{"formula": "HfPtSi", "sg": "F-43m", "case": "neutral Pt vacancy, 24-atom cell", "xc": "PBE", "average outward relaxation of the first-neighbor shell around the defect [Å]": -0.124, "maximum host-atom displacement [Å]": 0.276}
{"formula": "Y2AlSnGe2", "sg": "C2/m", "case": "(100) surface, 20.8 Å film", "xc": "PBE", "average distance from each atom to its closest neighbor [Å]": 2.862, "slab thickness between the outermost nuclei [Å]": 18.86, "closest atom–atom distance [Å]": 2.760}